Computed values

[DFT-PBEsol] Mg4IrCu2, (0001) film, about 14 Å thick (on the ordered crystal's own axes), with Al for the outermost Mg: work function Φ = 4.4 eV
[DFT-PBEsol] cesium samarium sulfide CsSmS2 (R-3m, No. 166), (11-20) face, 4.2-Å-thick slab (remark: doubtful: the average over energy may be far from the value at the Fermi level itself, and can even change the other way): density of states within about 0.2 eV of the Fermi energy = 1.917 states/eV per atom
[TM] perovskite VKF3, neutral F vacancy defect (Va_F), periodic cell with 40 atoms (remark: not the ground state; doubtful: the moment doesn't fit the electron count, so bands are partly filled on this k-mesh): net spin magnetic moment per cell = 24.87 Bohr magnetons, largest single-site spin moment (m_max) = 2.751 Bohr magnetons
[SCAN+rVV10] zinc titanium oxide Zn2TiO4 (P4322, No. 95), Ga atom occupying a Ti lattice site (Ga_Ti), substituted fraction x = 1/4 (remark: doubtful: the moment doesn't fit the electron count, so bands are partly filled on this k-mesh): theoretical widest band gap in the vicinity of the Fermi level = 2.513 eV, theoretical highest occupied to lowest unoccupied eigenvalue gap = 0.000 eV [expt.: undoped Zn2TiO4 (cubic inverse spinel, Fd-3m): optical gap = 3.44 eV (direct Tauc plot, phase assigned within multiphase powder, diffuse reflectance Tauc plot)]
[DFT-HSE06] potassium tungsten oxide K2W2O7 (P21/c, No. 14), (010) face, 6.9-Å-thick slab: theoretical VBM–CBM gap = 3.8 eV
[MGGAC] TiAuAl (P63/mmc): density of states within about 0.2 eV of the Fermi energy = 0.884 states/eV per atom
[DFT-r2SCAN] barium strontium manganese oxide BaSrMnO4 (I4mm, No. 107), In atom occupying a Mn lattice site (In_Mn), substituted fraction x = 1/4: a-axis length = 3.950 Å, unit cell dimension c = 12.90 Å, mean dopant-site bond length (CN = 6) = 2.123 Å, lattice volume change on a per-atom basis = 4.804 %
[r2SCAN0] orthorhombic ZrCaO3, Mo atom occupying a Ca lattice site (Mo_Ca), substituted fraction x = 1/8 (remark: doubtful): theoretical widest band gap in the vicinity of the Fermi level = 3.512 eV
[rVV10] Bi3InSSeTe4 (Cm, No. 8): atomic volume = 33 Å³ per atom
[AM05] TiCsSeS2(100) surface (P-1, No. 2), 16.1-Å-thick slab: electron affinity (EA) = 3.9 eV
[DFT (LDA)] scandium nitride Sc6N5 (C2/m, No. 12), neutral N vacancy defect (Vac_N) (site 2 of 3), Sc-rich environment, 33 atoms per supercell (remark: doubtful: it includes the strain energy of another functional's geometry): formation energy E_f = 0.1 eV
[M06-SX] PbCoO6At (P312, No. 149), neutral H interstitial defect (H_i), periodic cell with 27 atoms: theoretical widest band gap in the vicinity of the Fermi level = 1.435 eV, theoretical highest occupied to lowest unoccupied eigenvalue gap = 1.435 eV, net spin magnetic moment per cell = 1 Bohr magnetons
[AM05] VPt4 intermetallic (I4/m, No. 87), (110) face, 8.7-Å-thick slab (remark: doubtful: it includes the strain energy of another functional's geometry): surface energy σ = 2.7 J/m2
[r2SCAN+D3(BJ)] Nb2W2S7Se (P3m1): a-axis length = 3.260 Å, unit cell dimension c = 24.71 Å
[TASK] YAgS2 (C2/m), (100) surface, 13.0 Å film: ionization potential = 4.9 eV
[DFT-PBEsol] Co4NiAl5 (P4/mmm): minimum optical phonon frequency ω_min at the Γ point (imaginary modes negative) = 107.7 1/cm